First-principles data

According to DD-PBE0 on HSE06 geometries, the Mn_Ga–Ca_Ga pair in wurtzite GaN (P6_3mc) (charge 0, spin 3/2, about Cs symmetry, nucleus: Ga with 4 N at 1.89 to 2.03 Å, 3.3 Å from the atom with the most spin, mean of 2 alike) has a CQ(⁶⁹Ga) of 19.7 MHz and a spin density integrated over the atom's Voronoi cell of 0.010 electrons. At the r2SCAN on HSE06 geometries level, the Zn_Ga–Ge_Ga pair in beta-Ga2O3 (charge +1, spin 1/2, on the Ga site with 4 O at a mean 1.84 Å and the Ga site with 4 O at a mean 1.84 Å, about C1 symmetry, nucleus: Ga with 4 O at 1.83 to 1.87 Å, 3.27 Å from the atom with the most spin) shows a CQ(⁶⁹Ga) of 19.0 MHz and a spin density integrated over the atom's Voronoi cell of -0.003 electrons.